1. HCHO(ads) → CH₂(ads) + O(ads) on the Mo(321) surface: r2SCAN+rVV10//rev-vdW-DF2 (remark: not checked against measurements) reaction energy at infinite separation of the adsorbed species -1.45 eV
2. cleavage of a bond to H in BHN(C(CH₃)(NCH₃))(CH₃)* forming BN(C(CH₃)(NCH₃))(CH₃)* and H* on ruthenium (101̄5): RPBE//rev-vdW-DF2 (remark: not checked against measurements; a bond is so stretched that an adsorbate may be little more than its pieces) reaction energy at infinite separation of the adsorbed species -0.54 eV